Computed values

When orthorhombic Cd₃PSb (space group Cmme, #67) is calculated with PBEsol, the formation energy is 0.14 eV/atom.